Q: What does ωB97M-V//r²SCAN+rVV10 give for OH on the clean bixbyite In₂O₃(111) surface (coverage 0.56 per nm², intact) (remark: not checked against measurements)?
A: The adsorption energy (negative if bound) is -1.69 eV.

Task: estimate the B2GP-PLYP-D3(BJ)//ωB97X-D3(BJ) result for the gas-phase DEA pathway from Zr(NCO)₄ to the fragment anion NCO⁻ and its neutral counterpart Zr(NCO)₃ (remark: not checked against measurements).
Answer: thermochemical threshold energy at 0 K 1.73 eV

Task: estimate the r²SCAN ΔSCF on r²SCAN+rVV10 geometries result for an O atom (in C9H17HfN2O3; bonded to C and O) of the adsorbed product of the step O-Hf(C5H5)(NMe2)2* + O3 → O-Hf(NMe2)2(C5H5O3)* (earlier: HfCp(NMe2)3 binds at O-H and loses NMe2 as HNMe2) on α-cristobalite SiO2(101) with 4.9 single silanols per nm² (coverage 0.61 per nm²) (remark: not checked against measurements; the product may have lower forms).
Answer: initial-state part of the O 1s shift (relative to O bonded to O in gaseous O3) -1.07 eV

Task: estimate the r²SCAN-D4/SMD//B3LYP-D4 with no outer waters result for [RuO(H₂O)₅]^2+ + H₂O₂ <=> [Ru(HO₂)(OH)(H₂O)₄]^2+ + H₂O (aqueous) (ligand, in any protonation state: peroxide) (remark: not checked against measurements, and ωB97M-V/SMD's mean absolute error on binding constants is 8.1 log units).
Answer: log10 of the equilibrium constant at 25 °C 7.6

Q: What does PBE0-D3(BJ)//ωB97X-D3(BJ) give for electron-impact dissociative attachment of SiH(OH)₃ gas forming Si(OH)₃ and H⁻ (remark: not checked against measurements)?
A: The thermochemical threshold energy at 0 K is 3.32 eV.

Task: estimate the LAK on r²SCAN geometries result for a Ga atom (bonded to 5 O; 2.43 Å from the defect) at interstitial H (charge -1; as a hydroxyl; nearest metals Ga at 2.4 Å, Ga at 2.4 Å, In at 2.6 Å, In at 2.7 Å and In at 2.9 Å) in amorphous InGaZnO4 (cooled at 3 K/ps) (remark: such values missed their lab check; a learned potential made the glass; metals trap two of the electrons, and in HSE06 such forms are almost never as stable as charge +1).
Answer: quadrupole coupling C_Q of ⁷¹Ga -16.5 MHz

Task: estimate the PBEsol + Boltzmann transport with a constant relaxation time result for zvyagintsevite (PbPd₃) (r2SCAN structure) (remark: the same calculation in r2SCAN missed its lab check on Hall coefficients for a constant mean free path).
Answer: ordinary weak-field Hall coefficient at 295 K (negative if electron-like) 53.3 ×10⁻¹⁰ m³/C

Task: estimate the r²SCAN+rVV10 result for a single Na adatom on Cu(100) (remark: this method missed its lab check on barriers).
Answer: hopping diffusion barrier in the easiest direction 0.076 eV

Q: What does ωB97X-D3(BJ) give for the gas-phase reaction Al(CH3CH(CH3)O)(CH3)2 + SiH3OH → Al(CH3CH(CH3)O)(OSiH3)(CH3) + CH4 (second reactant: a molecular model of a lone silanol, in its smallest model; surface modeled: silica)?
A: The Al-O distance (new bond in the first product) is 1.69 Å, the Al-O Mayer bond order (new bond in the first product) is 1.12, the Hirshfeld charge on the Al in the first product is 0.67 e, the H-C distance (new bond in the second product) is 1.10 Å and the H-C Mayer bond order (new bond in the second product) is 1.00.

Q: What does HSE06 (partly with r²SCAN force constants) + T-matrix and Boltzmann transport give for a hydrogen-on-antimony substitution in zinc blende GaSb (charge -2, H relaxed off the site, like an interstitial beside a vacancy, no free-carrier scattering, 1e20 defects/cm³) (remark: the same calculation in r2SCAN missed its lab check on dopants that give free carriers; from a small supercell, whose images affect the defect strongly; rough, as an atom is too loosely held to be harmonic)?
A: The mean phonon-defect scattering rate from the mass change alone (0.5 THz) is 0.046 ns⁻¹, the mean phonon-defect scattering rate from the mass change alone (1 THz) is 0.74 ns⁻¹, the mean phonon-defect scattering rate from the mass change alone (1.5 THz) is 5.8 ns⁻¹, the mean phonon-defect scattering rate from the mass change alone (2 THz) is 25 ns⁻¹ and the mean phonon-defect scattering rate from the mass change alone (3 THz) is 70 ns⁻¹.

Q: What does HSE06//r²SCAN+rVV10 give for the removal of one surface atom as SiH3(g) on Si(110), with one H on each top Si atom, after adsorbing 9.6 H per nm² (1.25 nm² cell) (remark: not checked against measurements; a rebuilt layer, which a real surface needn't reach; an upper bound)?
A: The removal energy (at the easiest site found, with any ligands taken from the surface) is 3.16 eV.

Task: estimate the RPBE result for Al substituting Cu at the metastable Σ5 (310)[001] symmetrical tilt grain boundary of θ-CuAl₂ (one antisite atom per 0.91 nm²) (remark: not checked against measurements).
Answer: segregation energy from a substitutional site in bulk CuAl2 (negative if bound) (most stable site) -0.21 eV

Q: What does optB88-vdW//rev-vdW-DF2 give for SiFI3 adsorbed on Si-terminated Mo3Si(110) (remark: the same calculation in rev-vdW-DF2 missed its lab check on binding energies; some starts fell apart, so it may be short-lived)?
A: The harmonic free energy of adsorption at 10 Pa (200 °C) is -0.99 eV, the harmonic free energy of adsorption at 10 Pa (300 °C) is -0.72 eV and the harmonic free energy of adsorption at 10 Pa (400 °C) is -0.45 eV.

Q: What does r2SCAN give for Sn_Ga with an additional F near the a-SiO₂/a-InGaZnO₄ interface, model 2 (2.5 Å into the amorphous InGaZnO4 from interface 1) (remark: one site in one model; includes a wider rearrangement of the stack; not checked against measurements)?
A: The passivation reaction energy (negative if exothermic) exchanging atoms with F2 molecules (Fermi level at mid-gap of amorphous InGaZnO4) is -2.06 eV and the passivation reaction energy (negative if exothermic) from HF, releasing 1/2 H2 (Fermi level at mid-gap of amorphous InGaZnO4) is 0.76 eV.

Task: estimate the HSE06 (relaxed in HSE06) result for interstitial O in amorphous In-Ga-Zn oxide (In:Ga:Zn = 10:1:1) (at a site where it rests at charge 0 as a peroxide ion, with O bonded to In at 2.23 Å, In at 2.25 Å, and O bonded to Zn at 1.97 Å, In at 2.26 Å, In at 2.41 Å) (remark: a learned potential made the glass; not checked against measurements, and a related check on crystals missed; the RPA puts such levels lower in energy; one site in one model).
Answer: transition level below conduction band (0/-2) 0.42 eV

Task: estimate the transition-state theory on rev-vdW-DF2//r²SCAN+rVV10 result for H2 adsorbed on a full inhibitor layer of 1,2,4-triazole (bound by triazole + NH2* → C2H2N3* + NH3; 3.4 per nm²) on a-Si₃N₄ surface bearing 4.3 NH₂ groups and 4.3 NH groups per nm² (1.16 nm² cell, gas at 10 Pa) (remark: r2SCAN+rVV10 missed its lab check on layers' densities and losses; one patch of a glass that a learned potential made; the slab has a lower form).
Answer: log10 of the equilibrium fractional coverage by the intact molecule, ignoring reactions (250 °C) -8.3